Calculated properties

1. RhSn₂ in No. 140: rSCAN D(E) averaged from about 0.4 eV below to about 0.4 eV above E_F 0.355 states/eV per atom
2. BaAgBi in No. 194, point defect P(Bi), 1 in 8: HSE06 computed ε(lowest unoccupied) − ε(highest occupied) 0.058 eV
3. Ti₂CF₂ in No. 164, 2D form, 1 layer: rVV10 D(E) averaged from about 0.2 eV below to about 0.2 eV above E_F 0.388 states/eV per atom
4. L12 TiAl₃, point defect Pd(Ti), 1 in 8: PBEsol D(E) averaged from about 0.4 eV below to about 0.4 eV above E_F 0.482 states/eV per atom